DFT results

Calculations on the reaction Mo(CO)6 → Mo(CO)5* + CO at a full inhibitor layer of HCOOH (bound by HCOOH + OH* → CHO2* + H2O; 4.5 per nm²) on amorphous Al2O3 with 7.2 OH/nm² (cell footprint 1.11 nm², gas pressure set to 10 Pa) with transition-state theory on r2SCAN+rVV10 (remark: not checked against measurements; from a constrained structure, not a true saddle; one patch of a glass that a learned potential made; the slab has a lower form; with estimated vibrations) yield a log10 of the frequency factor for reaction of the adsorbed molecule in s⁻¹ at 250 °C of 12.7 and a base-10 logarithm of the unimolecular rate constant from the adsorbed state in s⁻¹ at 250 °C of -10.0.
With transition-state theory on r2SCAN+rVV10, we obtain for the reaction HfCp(NMe2)3 → Hf(C5H5)(NMe2)2* + NMe2* (HfCp(NMe2)3 = (cyclopentadienyl)tris(dimethylamido)hafnium) at a full inhibitor layer of methanethiol (bound by MeSH → CH3S* + ½ H2; 8.1 per nm²), less one molecule per cell, on bare W(110) (1.48 nm² cell, gas at 10 Pa) (remark: not checked against measurements; from a constrained structure, not a true saddle; the reference layer relaxed to a lower form; with estimated vibrations) a log10 of the frequency factor for reaction of the adsorbed molecule in s⁻¹ at 250 °C of 8.2 and a base-10 logarithm of the unimolecular rate constant from the adsorbed state in s⁻¹ at 250 °C of -39.9.
Calculations on the reaction Hf(MeCp)2Me(OMe) → Hf(MeCp)2(OMe)* + Me* (Hf(MeCp)2Me(OMe) = methoxo(methyl)bis(methylcyclopentadienyl)hafnium) at a full inhibitor layer of (dimethylamino)trimethylsilane (bound by SiMe3(NMe2) → SiC5H14N* + ½ H2; 1.9 per nm²) on bare ruthenium(0001) (cell footprint 1.57 nm², gas pressure set to 10 Pa) with transition-state theory on r2SCAN+rVV10 (remark: not checked against measurements; from a constrained structure, not a true saddle; the inhibitors move aside, over an unknown barrier; the top may be a constrained point on the way into the layer; with estimated vibrations) yield a log10 of the frequency factor for reaction of the adsorbed molecule in s⁻¹ at 250 °C of 10.4 and a base-10 logarithm of the unimolecular rate constant from the adsorbed state in s⁻¹ at 250 °C of -0.1.
Calculations on the reaction O-H* + HfCp(NMe2)3 → O-Hf(C5H5)(NMe2)2* + HNMe2 (HfCp(NMe2)3 = (cyclopentadienyl)tris(dimethylamido)hafnium) at a full inhibitor layer of butyltrihydroxysilane (bound by Si(nBu)(OH)3 + H* → SiC4H11O2* + H2O; 2.8 per nm²) on amorphous SiO2 with 4.1 OH/nm² (cell footprint 1.45 nm², gas pressure set to 10 Pa) with transition-state theory on r2SCAN+rVV10 (remark: not checked against measurements; an unconfirmed saddle; one patch of a glass that a learned potential made; the slab has a lower form; with estimated vibrations) yield a log10 of the frequency factor for reaction of the adsorbed molecule in s⁻¹ at 250 °C of 10.2 and a base-10 logarithm of the unimolecular rate constant from the adsorbed state in s⁻¹ at 250 °C of -2.2.
With transition-state theory on r2SCAN+rVV10, we obtain for the reaction Ru(tmm)(CO)3 → Ru(tmm)(CO)2* + CO (Ru(tmm)(CO)3 = tricarbonyl(trimethylenemethane)ruthenium) at a full inhibitor layer of 3-hexyne (bound by hexyne + H* → C6H11*; 3.0 per nm²), less one molecule per cell, on hydroxylated m-ZrO2(-111) surface (4.5 bridging OH/nm²) (cell footprint 1.33 nm², gas pressure set to 10 Pa) (remark: not checked against measurements; an unconfirmed saddle; the reference layer relaxed to a lower form; with estimated vibrations) a log10 of the frequency factor for reaction of the adsorbed molecule in s⁻¹ at 250 °C of 13.8 and a base-10 logarithm of the unimolecular rate constant from the adsorbed state in s⁻¹ at 250 °C of -7.3.
With transition-state theory on r2SCAN+rVV10, we obtain for the reaction [C4H7O]* + Ru(dmbd)(CO)3 → [C4H7O]Ru(dmbd)(CO)2* + CO (Ru(dmbd)(CO)3 = tricarbonyl(2,3-dimethylbutadiene)ruthenium) at a full inhibitor layer of butanal (bound by butanal → C4H7O* + ½ H2; 5.6 per nm²), less one molecule per cell, on TiN(100) (clean surface) (cell footprint 1.78 nm², gas pressure set to 10 Pa) (remark: not checked against measurements; from a constrained structure, not a true saddle; its electronic state is in doubt; with estimated vibrations) a log10 of the frequency factor for reaction of the adsorbed molecule in s⁻¹ at 250 °C of 11.1 and a base-10 logarithm of the unimolecular rate constant from the adsorbed state in s⁻¹ at 250 °C of -24.5.
With transition-state theory on r2SCAN+rVV10, we obtain for the reaction [C4H9S]* + Mo(C6H6)2 → [C4H9S]Mo(C6H6)* + C6H6 at a full inhibitor layer of butanethiol (bound by BuSH → C4H9S* + ½ H2; 5.9 per nm²), less one molecule per cell, on bare molybdenum(110) (cell footprint 1.54 nm², gas pressure set to 10 Pa) (remark: not checked against measurements; from a constrained structure, not a true saddle; its electronic state is in doubt; with estimated vibrations) a log10 of the frequency factor for reaction of the adsorbed molecule in s⁻¹ at 250 °C of 11.8 and a base-10 logarithm of the unimolecular rate constant from the adsorbed state in s⁻¹ at 250 °C of -37.7.
Calculations on the reaction Hf(MeCp)2Me(OMe) → Hf(MeCp)2(OMe)* + Me* (opening one of the surface's Si-Si bonds; Hf(MeCp)2Me(OMe) = methoxo(methyl)bis(methylcyclopentadienyl)hafnium) on H-terminated Si(100)-(2×1), one H per surface dimer atom (cell footprint 1.18 nm², gas pressure set to 10 Pa) with transition-state theory on r2SCAN+rVV10 (remark: this method missed its lab check on sticking probabilities; from a constrained structure, not a true saddle; with estimated vibrations) yield a log10 of the frequency factor for reaction of the adsorbed molecule in s⁻¹ at 250 °C of 13.2 and a base-10 logarithm of the unimolecular rate constant from the adsorbed state in s⁻¹ at 250 °C of -0.4.